First-principles data

tetragonal ThOSe (001)/scheelite-type SrZnF<sub>4</sub> (001) heterointerface / r2SCAN+rVV10 with HSE06 band edges / valence band step from SrZnF<sub>4</sub> to ThOSe: 4.67 eV / conduction band step from SrZnF<sub>4</sub> to ThOSe: -1.67 eV
xenotime TbPO<sub>4</sub> (100)/hexagonal MoTe<sub>2</sub> (0001) heterointerface / r2SCAN+rVV10 with HSE06 band edges (remark: 4f levels left out) / valence band step from MoTe<sub>2</sub> to TbPO<sub>4</sub>: -3.49 eV / conduction band step from MoTe<sub>2</sub> to TbPO<sub>4</sub>: 3.21 eV
Cmc21 Sr2Nb2O7(010) on I4/mmm SnF4(001) / r2SCAN+rVV10 with HSE06 band edges / valence band step from SnF<sub>4</sub> to Sr<sub>2</sub>Nb<sub>2</sub>O<sub>7</sub>: 4.80 eV / conduction band step from SnF<sub>4</sub> to Sr<sub>2</sub>Nb<sub>2</sub>O<sub>7</sub>: 3.31 eV
cubic CsHgF<sub>3</sub> (100)/rock-salt LuN (100) heterointerface / r2SCAN+rVV10 with HSE06 band edges / valence band step from LuN to CsHgF<sub>3</sub>: -1.90 eV / conduction band step from LuN to CsHgF<sub>3</sub>: -0.63 eV
α-CdP<sub>2</sub> (100)/cubic CdS (110) heterointerface / r2SCAN+rVV10 with HSE06 band edges / valence band step from CdS to CdP<sub>2</sub>: 0.99 eV / conduction band step from CdS to CdP<sub>2</sub>: 0.99 eV
orthorhombic PtO<sub>2</sub> (010)/tetragonal CuBSe<sub>2</sub> (101) heterointerface / r2SCAN+rVV10 with HSE06 band edges / valence band step from CuBSe<sub>2</sub> to PtO<sub>2</sub>: -0.69 eV / conduction band step from CuBSe<sub>2</sub> to PtO<sub>2</sub>: -0.92 eV
cubic GaAs (110)/cubic Ge (110) heterointerface / r2SCAN+rVV10 / valence band step from Ge to GaAs: -0.56 eV [measured: the interface of Ge with GaAs: valence band offset 0.56 eV (in size)]
tetragonal Cu<sub>2</sub>ZnGeSe<sub>4</sub> (103)/tetragonal AgAlS<sub>2</sub> (103) heterointerface / r2SCAN+rVV10 with HSE06 band edges / valence band step from AgAlS<sub>2</sub> to Cu<sub>2</sub>ZnGeSe<sub>4</sub>: 1.36 eV / conduction band step from AgAlS<sub>2</sub> to Cu<sub>2</sub>ZnGeSe<sub>4</sub>: -1.04 eV